Simulation summary

An O atom (neighbours Ga at 1.84 Å (which has 4 O), Ga at 1.87 Å (4 O), Ga at 2.13 Å (6 O)) in amorphous In-Ga-Zn oxide (In:Ga:Zn = 1:4:1) (defect-free, quenched sample 8, 1 eV broadening, energy scale calibrated to ZnO's measured peak) was studied in r2SCAN with half a core hole (remark: not checked against measurements; a learned potential made the glass), where its absolute height of the 1st of 5 peaks in the oxygen K-edge absorption spectrum equals 1.16 Mb, its cross section at the 2nd of 5 maxima in the O K-edge NEXAFS equals 0.96 Mb, its absolute height of the 3rd of 5 oxygen K-edge absorption peaks equals 0.82 Mb, its σ_abs at the 4th of 5 O K-edge maxima equals 0.92 Mb and its σ_abs at the 5th of 5 O K-edge maxima equals 0.46 Mb.
A B interstitial defect in GaP was studied in r2SCAN with HSE06 band edges (remark: a charge may not be stable; a lower state may be missing; a further charge may be stable), where its most positive stable charge state equals 3 e.
Within HSE06 hybrid DFT, V_In close to the interface of Al2O3 and In-terminated InP(001) (1.2 Å into the InP from interface 1, the upper cation-terminated (001) face of InP against Al2O3, at a site bonded to 2 O + 2 P) (remark: one site in one model) is found to have a net magnetic moment (spin only) in charge state +1 of 0.00 μB and a shortest O-P distance across the vacancy in charge state +1 of 1.59 angstrom.
Within harmonic transition-state theory on optB88-vdW//rev-vdW-DF2, the reaction CH3OH* → CH3O* + H* on Rh(111) precovered with 2.5 Me-amd per nm² (1.57 nm² cell, Me-amd: N,N'-dimethylacetamidinate) (remark: the same calculation in rev-vdW-DF2 missed its lab check on clean surfaces' barriers) is found to have a log10(k_f/s⁻¹) at 200 °C of 4.8, a log10(k_f/s⁻¹) at 300 °C of 6.0, a log10(k_f/s⁻¹) at 400 °C of 6.8 and a log10 of the reverse rate constant in s⁻¹ at 300 °C, per site at unit coverages of 6.7.
B on O's site in B-Ta2O5 in C2/c (on the 8f site with 2 Ta neighbours at a mean 1.92 Å) was studied in r2SCAN with HSE06 band edges (remark: a charge may not be stable; the host's gap is unsure; the carriers probably lie mostly on the host's atoms), where its (2−/3−) thermodynamic transition level above the valence band edge equals 4.67 eV and its (2−/3−) thermodynamic transition level below the conduction band edge equals 0.07 eV.
The reaction O-H* + Ta(NMe2)5 → O-Ta(NMe2)4* + HNMe2 (first ligand exchange) on Si(100)-(2×1), with one OH and one H on each dimer, and every OH on the same side of the row (1.18 nm² cell) was studied in HSE06-D3(BJ)//r2SCAN+rVV10 with a ωB97M-V cluster correction (remark: not checked against measurements), where its energy of adsorption of the unreacted species (exothermic taken as negative) equals -1.05 eV, its reaction energy with reactants and products at infinite separation equals -1.48 eV, its energy change on going from infinitely separated reactants to surface-bound products, before any desorb equals -2.50 eV and its E_des of the gas-phase product equals 1.02 eV.
An O atom (bonded to 1 In, 1 Ga and 1 Zn; 2.86 Å from the defect) at an O vacancy with one H 2.4 Å away (charge -1; as H on metal; the missing O was bonded to 3 In and 1 Ga; the metals nearest to the vacant site are Ga at 1.4 Å, In at 1.9 Å, In at 2.1 Å, In at 2.5 Å and Ga at 3.4 Å) in amorphous InGaZnO4 was studied in r2SCAN meta-GGA (remark: such values missed their lab check; a learned potential made the glass; it may ionize in a larger cell; metals trap two of the electrons, and in HSE06 such forms are almost never as stable as charge +1), where its ¹⁷O NMR quadrupolar coupling parameter C_Q equals 5.19 MHz and its asymmetry parameter of the nuclear quadrupole interaction equals 0.43.
Within B3LYP-D4/C-PCM, the fifth transition state in the aqueous cleavage of the Si-N bond of Si(NH2)F2-NHSiH3 (a cluster model of silicon nitride) by HF2⁻ with NH4⁺ (3 further explicit waters, etchant at 1 mol/L, its parts already together, associative path; at this point: Si-N breaks) is found to have an absolute value of the imaginary frequency of 62 cm⁻¹.
N on O's site next to a vacancy of Ga in β-Ga2O3 in C2/m (on the Ga site with 4 O neighbours at a mean 1.84 Å and the O site with 3 Ga neighbours at a mean 1.87 Å, net spin 1 μB at charge -1 and 0 μB at charge -2, in a metastable form at charge -2) was studied in r2SCAN meta-GGA (remark: one charge is never the lowest (negative U); a lower electronic state was found; such energies were too low in their lab check), where its optical ionization energy (vertical) for electron detrapping from charge -2 equals 1.66 eV.
Within HSE06 hybrid DFT, Ir on Al's site in Al7BN8 in Cm (an ordered alloy, on the 4b site with 4 N neighbours at a mean 1.90 Å) is found to have a spectral width of the emission at T = 300 K (h⁺ capture, initial q = -1) of 0.64 eV.
Solute Os atoms in ZrC in Fm-3m, #225 (rich limits set by the pure elements or spontaneous vacancies, ignoring other compounds) was studied in optB86b-vdW on r2SCAN geometries (remark: the same calculation in r2SCAN missed its lab check), where its Q (V_C mechanism, equilibrium, Zr-rich, from the most stable site) equals 4.18 eV and its Q (V_C mechanism, equilibrium, C-rich, from the most stable site) equals 7.74 eV.
Ta incorporated on the Hf sublattice next to Sc incorporated on the Hf sublattice in ferroelectric orthorhombic HfO2 (charge -1, spin 1/2, about C1 symmetry, nucleus: O with 1 Ta at 2.04 Å and 2 Hf at 2.11 to 2.14 Å, 2.04 Å from the atom with the most spin) was studied in HSE06 hybrid DFT (remark: the electron may be partly the host's own), where its ¹⁷O isotropic hyperfine coupling constant equals 3.75 MHz, its anisotropic ¹⁷O hyperfine coupling constant b (A∥ = a + 2b) equals -4.39 MHz, its e²qQ/h for ¹⁷O equals 2.69 MHz, its nuclear quadrupole coupling asymmetry η equals 0.25, its Voronoi spin population of the atom equals 0.044 electrons and its p contribution to the site's PAW-sphere spin magnetisation equals 0.007 electrons.
Within r2SCAN+rVV10, a freestanding (010)-oriented film of θ-phase Al2O3 (C2/m, 10 cation layers thick) (indexed on a 11.8 × 2.9 × 5.6 Å cell, with 3 H2O taken up on each face per 64 Å² cell) (remark: not checked against measurements) is found to have a (d_1,2 − d_bulk)/d_bulk for cation planes numbered from the surface (mean over both sides of the slab) of -6.4 %, a (d_2,3 − d_bulk)/d_bulk for cation planes numbered from the surface (mean over both sides of the slab) of 3.4 %, a (d_3,4 − d_bulk)/d_bulk for cation planes numbered from the surface (mean over both sides of the slab) of -0.8 %, a (d_4,5 − d_bulk)/d_bulk for cation planes numbered from the surface (mean over both sides of the slab) of 0.5 % and a (d_5,6 − d_bulk)/d_bulk for cation planes numbered from the surface (mean over both sides of the slab) of -0.2 %.
Within DFT (PBEsol), cation-codoped polar orthorhombic ZrO2 containing La (3.12% of cation sites) and V (3.12% of cation sites) (stress-free, one quasi-random Zr30LaVO64 cell) (remark: not checked against measurements) is found to have an a of 5.288 angstrom, a lattice constant b of 5.065 angstrom and a lattice constant c of 5.088 angstrom.
Pt diffusion along the Rh(111)/Ti-terminated TiN(111) coincidence interface (matched at 16:13 surface cells, rotated by 13.9°, TiN strained by -0.4% and -0.4%) was studied in DFT (PBEsol) (remark: the same calculation in r2SCAN missed its lab check; an idealized interface; metastable, as the host can rebuild around the defect), where its segregation energy from the Rh lattice interior, most stable bulk site as reference (negative = stable segregation) equals -0.33 eV.
Within rev-vdW-DF2//r2SCAN+rVV10, the etch step (*Cl)(*PCl)InCl2 → the surface without it + InCl3(g) (InCl3 leaving; once the site has reacted with 3 Cl2) on clean InP(110) (1.47 nm² cell) (remark: not checked against measurements; it's only for a move to another site) is found to have an energy of reaction to the adsorbed products, desorption energy not included of 0.00 eV.
The reaction Si-O + HCl → Si-Cl + H-O of one molecule with one Si-O bond in low-density amorphous SiO2 (at one 1.64 Å bond picked for a low product, with the attacked Si bonded to 4 O, and the leaving O to 2 Si at an angle of 134° to the bond) was studied in rev-vdW-DF2 on r2SCAN+rVV10 geometries (remark: the same calculation in r2SCAN+rVV10 missed its lab check on reaction energies; the glass is a bond-switching model), where its energy of reaction from the separated gas molecule and glass, negative when energetically favored equals -0.08 eV.
Within DFT-LDA, a (110) superlattice of rock-salt MgO and ZnO (2 and 2 cation planes in turn, stress-free, space group Pmmn, pseudocubic axes a ≤ b, single domain at 0 K and fixed strain) (remark: not checked against measurements; r2SCAN+rVV10 misses the rise in permittivity seen in real (Be,Mg)O films) is found to have a smallest principal component of the static permittivity tensor of 13.8, a middle eigenvalue of ε_static of 14.9 and a static dielectric constant ε_s (largest principal component) of 16.6.
Within HSE06-D3(BJ)//r2SCAN+rVV10, the reaction Cu(NH2)* → Cu vacancy + Cu(NH2)(g) at a top Cu atom (originally bonded to 3 Cl) on (110) surface of CuCl (1.60 nm² cell) (remark: not checked against measurements; the whole slab distorted, so it may not be the real surface) is found to have an energy change on desorption of the etch product of 3.47 eV.
the precursor complex in the gas-phase ligand metathesis of AlH(C2H5)(CH3) with Zn(C2H5)2 giving AlH(C2H5)2 and Zn(C2H5)(CH3) (singlet) was studied in ωB97X-D3(BJ), where its r_Al–C (bond cleaved in the reaction) equals 1.96 angstrom, its aluminum-carbon bond order from Mayer analysis for the bond that the reaction breaks equals 1.13, its r_Zn–C (bond cleaved in the reaction) equals 2.28 angstrom, its zinc-carbon bond order from Mayer analysis for the bond that the reaction breaks equals 0.35, its separation of the aluminum and carbon atoms between which the reaction forms a bond equals 2.08 angstrom and its Al–C Mayer BO (bond made in the reaction) equals 0.70.
the Nb monomer on monolayer WSe2 was studied in rev-vdW-DF2 (remark: the same calculation in r2SCAN+rVV10 missed its lab check on barriers; a closer site of lower spin may have been missed; the adatom is metastable, as it's lower once it enters or rearranges the surface), where its lowest hopping diffusion barrier equals 0.563 eV.
Within PBEsol at r2SCAN's lattice, Ga incorporated on the In sublattice next to C incorporated on the O sublattice in bixbyite In2O3 in Ia-3, #206 (charge +4, C1 symmetry) (remark: the defect has a further local mode, which wasn't calculated) is found to have an average C–O bond length over 2 bonds to the defect C of 1.272 angstrom.
Within rev-vdW-DF2, C2H5 on acac-precovered Ru(0001) (2.5 acac/nm²) (1.59 nm² cell, acac: acetylacetonate) is found to have a minimum bond length from adsorbed-species carbon to surface ruthenium of 2.18 angstrom, a minimum bond length from adsorbed-species hydrogen to surface ruthenium of 1.90 angstrom, a maximum C–H bond distance in the adsorbate of 1.17 angstrom and a carbon–carbon bond length in the adsorbate of 1.54 angstrom.
P incorporated on the Sb sublattice in Al2SbAs in P-4m2, #115 (an ordered alloy, in the growth that favours it most, with chemical potentials relative to the elements of -1.46 eV for P and -0.48 eV for Sb) was studied in r2SCAN+rVV10 with HSE06 band edges (remark: not checked against measurements), where its defect formation energy at the valence band maximum (q = 0) equals 0.07 eV and its formation energy for E_F in the middle of the band gap equals 0.07 eV.